formula	space group	case	method	remark	result
α-Al2O3	R-3c	vacancy–nitrogen complex (V(O)–N(O)), total magnetic moment 1 μB for q = +2 and 0 μB for q = +1, metastable configuration at q = +1	HSE06	-	mass-weighted displacement ΔQ between the charge states (+2/+1) 1.64 amu^½ Å; largest displacement of an atom between the charge states (+2/+1) 0.15 Å
cubic GaAs	-	vacancy–nitrogen complex (V(As)–N(As)), net magnetization 0 μB (q = +3), 1 μB (q = +2)	r2SCAN	one charge is never the lowest (negative U); one charge would lose its carrier to a band	mass-weighted displacement ΔQ between the charge states (+3/+2) 4.97 amu^½ Å; largest displacement of an atom between the charge states (+3/+2) 0.35 Å
extra O atom at an interstitial site near the amorphous SiO2/amorphous InGaZnO4 interface	-	3.7 Å from interface 1 in a-InGaZnO4, bonded to 1 O for q = +2 and to 2 Ga + 1 In for q = -2	HSE06	one site in one model; the glass itself may hold the carrier; includes a wider rearrangement of the stack; the defect moves or rebonds away from this site; not converged with the cell's size; its depth differs with its charge; this method missed its lab check; includes rebonding	mass-weighted displacement ΔQ between the charge states (0/-2) 12.8 amu^½ Å
extra F atom at an interstitial site near the amorphous Al2O3/amorphous InGaZnO4 interface	-	6.3 Å into amorphous InGaZnO4 from interface 2, bonded to 2 In at charge +1 and to 2 In + 1 Zn at charge -1	HSE06	one site in one model; includes a wider rearrangement of the stack; involves a charge at which the stack's own anions bond to each other; the defect moves or rebonds away from this site; not converged with the cell's size; its depth differs with its charge; this method missed its lab check; includes rebonding	mass-weighted displacement ΔQ between the charge states (+1/-1) 27.2 amu^½ Å
low quartz (SiO2)	-	vacancy–zirconium complex (V(O)–Zr(Si)), total magnetic moment 0 μB for q = +2 and 1 μB for q = +1, metastable configuration at q = +1	HSE06	it has rearranged away from the named sites; one charge is never the lowest (negative U); an unsure charge correction	mass-weighted displacement ΔQ between the charge states (+2/+1) 17.26 amu^½ Å; largest displacement of an atom between the charge states (+2/+1) 1.73 Å
cubic AlAs	-	titanium-on-aluminum substitution (Ti(Al)), net magnetization 0 μB (q = +1), 1 μB (q = 0)	HISS	-	mass-weighted displacement ΔQ between the charge states (+1/0) 1.50 amu^½ Å; largest displacement of an atom between the charge states (+1/0) 0.07 Å
zinc-blende ZnS	-	nitrogen-on-sulfur substitution (N(S)), net magnetization 1 μB (q = 0), 0 μB (q = -1)	HISS	-	mass-weighted displacement ΔQ between the charge states (0/-1) 7.33 amu^½ Å; largest displacement of an atom between the charge states (0/-1) 0.80 Å
Ga_Si defect near the interface of Si3N4 with the polar faces of GaN	-	Ga-face (0001) GaN/a-Si3N4 interface 1, site 4.0 Å into the Si3N4, bonded to 4 N	HSE06	one site in one model; a metastable level; its rebonding leaves an atom further out short of a bond; involves a charge at which the stack's own anions bond to each other; this method missed its lab check; includes rebonding	mass-weighted displacement ΔQ between the charge states (+1/0) 10.3 amu^½ Å
interstitial H near the Ge(001)/SiO2 interface	-	site in a-SiO2 at 5.6 Å from interface no. 2, bound to 1 O in the +1 state and to 1 Si in the -1 state	HSE06	one site in one model; a metastable level; this method missed its lab check; includes rebonding	mass-weighted displacement ΔQ between the charge states (0/-1) 9.4 amu^½ Å
4H-SiC	P63mc	N on C's site next to a vacancy of C, on the hexagonal site of C and the quasi-cubic site of C, net spin 1 μB at charge 0 and 0 μB at charge -1	r2SCAN	-	mass-weighted displacement ΔQ between the charge states (0/-1) 1.22 amu^½ Å; largest displacement of an atom between the charge states (0/-1) 0.18 Å
interstitial H near the interface of SiO2 on Si0.5Ge0.5(001) strained to Si	-	Si0.5Ge0.5 side of interface 2, 4.0 Å in, coordinated by 2 Si when charged +1 and by 1 Si when charged -1	HSE06	one site in one model; its depth differs with its charge; this method missed its lab check; includes rebonding	mass-weighted displacement ΔQ between the charge states (+1/-1) 5.9 amu^½ Å
c-BN	-	Cu substituting for B, spin state with total moment 1 μB for defect charge -1 and 0 μB for defect charge -2	HISS	-	mass-weighted displacement ΔQ between the charge states (-1/-2) 0.45 amu^½ Å; largest displacement of an atom between the charge states (-1/-2) 0.06 Å